Calculated properties

r2SCAN+rVV10 gives the reaction C2H5* → C2H5(g) (desorption of a radical) at a surface Ga atom on otherwise clean (110)-oriented GaAs surface (one As neighbor left uncapped, A_cell = 1.35 nm²) a length of the Ga-C bond before it breaks of 1.98 Å.